First-principles data

β-Si3N4(0001) with 6.0 NH2 and 6.0 NH per nm², band of the symmetric Ru-C stretch of C bonded to O and Ru (one mode per cell) at the reacting site after the step Ru(chd)(CO)3 → Ru(chd)(CO)2* + CO (chd = 1,3-cyclohexadiene), 1.5 nm² cell by rev-vdW-DF2 (remark: such values missed their lab check in r2SCAN+rVV10; the product may have lower forms; less sure, as it couples to atoms that were held) -> harmonic vibrational wavenumber ν̃ 484 cm-1
cubic yttrium(III) oxide [Ia-3], N_O–N_O complex, charge +1, C2 symmetry, local vibrational mode: the only one, mainly a stretch of N-N by PBEsol at r2SCAN's lattice (remark: its lab check passed, but had no case like this) -> ω_harm 1086 cm-1